First-principles data

formula & space group & case & theory & remark & result & observed \\
\hline
Ag$_{8}$As(100) slab & I4/mmm, no. 139 & 17.3 Å slab & LDA & - & density of states within about 0.2 eV of the Fermi level 0.312 states/eV per atom & - \\
germanium(IV) sulfide & I$\bar{4}$2d, no. 122 & Be replacing Ge, 1 out of 10 & r²SCAN & - & substitution energy 1.33 eV & - \\
Rh3Sn7 & Im-3m & neutral Rh vacancy, 40-atom cell & GGA-PBEsol & - & density of states within about 0.4 eV of the Fermi level 0.434 states/eV per atom & - \\
CaPdZn11 & P-1 & neutral Zn vacancy (site 4 of 7), 26-atom cell & r2SCAN+SOC & - & density of states within about 0.4 eV of the Fermi level 0.324 states/eV per atom & - \\
MnPd$_{12}$Au$_{3}$ & P4/mmm, no. 123 & - & GGA-PBEsol & doubtful & spin polarisation near the Fermi level 3.84 % & - \\
rhombohedral potassium niobium oxide & - & Sc replacing Nb, 1 out of 7 & WC & - & calculated widest gap near the Fermi level 1.992 eV; calculated gap between filled and empty levels 0.000 eV & - \\
ScCu$_{2}$Si$_{2}$ & I4/mmm, no. 139 & Zr replacing Sc, 1 out of 5 & PET-OMat-S (machine-learned potential) & - & substitution energy 0.04 eV & - \\
NiSi2 & Fm-3m & Be substituting for Ni, 1 in 8 & HSE & - & density of states within about 0.4 eV of the Fermi level 0.232 states/eV per atom & - \\
Sr$_{2}$Pd$_{3}$AuSnGe$_{3}$ & Cm, no. 8 & - & PET-OMAD-S (machine-learned potential) & - & bulk modulus 86 GPa & - \\
MnSbSe$_{2}$Br(001) slab & Pnma, no. 62 & 12.7 Å slab & LDA & not the ground state & largest spin moment on one atom 4.532 μB & - \\
MoO3-II & P21/m & Gd substituting for Mo, 1 in 8 & rVV10 & - & lattice constant a 3.988 Å; lattice constant b 3.734 Å; lattice constant c 7.371 Å; mean distance from the doped site to its 4 nearest neighbours 2.262 Å; change in volume per atom 1.510 % & - \\
RuTlF$_{6}$ & R$\bar{3}$, no. 148 & - & RS-DDH & - & calculated widest gap near the Fermi level 4.053 eV; calculated gap between filled and empty levels 4.053 eV; largest spin moment on one atom 1.935 μB & - \\
Ga3PAsSb & P-4m2 & Sn substituting for As, 1 in 4 & r2SCAN+D3(BJ)-ATM & doubtful & substitution energy 1.52 eV & - \\
W$_{3}$ZrS$_{6}$Te$_{2}$ & Imm2, no. 44 & - & r2SCAN+D3(BJ) & - & density of states within about 0.4 eV of the Fermi level 0.372 states/eV per atom & - \\
HfSe3 & P21/m & - & rMGGAC & - & calculated widest gap near the Fermi level 0.900 eV; calculated gap between filled and empty levels 0.900 eV & optical gap 1.02 eV (ZrSe3 type, diffuse reflectance spectroscopy) \\
Pt$_{5}$B$_{2}$ & P$\bar{1}$, no. 2 & neutral interstitial B, in the boron-rich limit, using a cell of 28 atoms & HSE & doubtful: it includes the strain energy of another functional's geometry & defect formation energy -0.01 eV & - \\
Na₂ThF₆ & No. 162 & neutral fluorine monovacancy (V_F), 27 atoms/cell & r²SCAN & - & mean outward shift of the defect site's first shell of neighbours 0.045 Å; largest shift of a host atom 0.098 Å & - \\
CsB$_{3}$H$_{3}$ & Fm$\bar{3}$m, no. 225 & neutral B-site vacancy, simulation box of 28 atoms & DD-r2SCANH & - & calculated gap between filled and empty levels 3.263 eV; net spin moment of the cell 1 μB; largest spin moment on one atom 0.135 μB & - \\
KCd$_{2}$F$_{5}$ & Immm, no. 71 & S replacing F (3-fold site), 1 out of 20 & GGA-PBEsol & - & calculated widest gap near the Fermi level 1.856 eV; calculated gap between filled and empty levels 0.342 eV & - \\
Ba$_{2}$Bi$_{2}$O$_{2}$Te$_{3}$ & C2/m, no. 12 & neutral Ba-site vacancy, pure-element reservoirs, 27-atom supercell & r²SCAN & - & defect formation energy 7.10 eV & - \\
V$_{2}$Ti$_{2}$O$_{7}$ & C2/m, no. 12 & Nb replacing Ti, 1 out of 6 & r²SCAN & - & net spin moment of the cell 13 μB; largest spin moment on one atom 1.884 μB & - \\
Sc$_{9}$NbGe$_{6}$ & P1, no. 1 & middle dopant–dopant configuration & HSE & doubtful: the average over energy may be far from the value at the Fermi level itself, and can even change the other way & density of states within about 0.4 eV of the Fermi level 0.437 states/eV per atom & - \\
AuSnAs & P3m1, no. 156 & Bi replacing Sn, 1 out of 9 & BEEF-vdW & - & density of states within about 0.4 eV of the Fermi level 0.516 states/eV per atom & - \\
ZrSn4S2Se8 & P3m1 & Te substituting for Se (site 5 of 8), 1 in 24 & HSE06+D3(BJ) & - & calculated widest gap near the Fermi level 0.925 eV; calculated gap between filled and empty levels 0.925 eV & - \\
Bi$_{2}$Sb$_{4}$Se$_{4}$Te$_{5}$ & Cm, no. 8 & 2D form, 2-layer & rVV10 & doubtful & ionization potential 5.01 eV & - \\
Bi$_{2}$SO$_{6}$(001) slab & C2/c, no. 15 & 3.9 Å slab & r²SCAN & - & surface energy 0.36 J/m² & - \\
Ti$_{2}$MoSi$_{2}$ & P4/mbm, no. 127 & - & r²SCAN & - & density of states within about 0.4 eV of the Fermi level 0.454 states/eV per atom & - \\
BaIrO$_{5}$ & P$\bar{1}$, no. 2 & - & vdW-DF2 & - & density of states within about 0.4 eV of the Fermi level 0.600 states/eV per atom & - \\
Sc4Rh2CuZn & R-3m & (10-10) surface, 3.9 Å film & MACE-MPA-0 (machine-learned potential) & - & surface energy 1.29 J/m² & - \\
Cd2Zn4S2TeSe3 & C2 & - & r²SCAN & - & energy of mixing from CdZn2STe2 and CdZn2SSe2 in the C222 structure 9.392 meV/atom & - \\
K$_{2}$LiScCl$_{6}$ & I4/m, no. 87 & - & GGA-PBEsol & - & bulk modulus 26 GPa & - \\
MgHN & Ama2 & (110) surface, 5.3 Å film & LAK & - & electron affinity 2.59 eV & - \\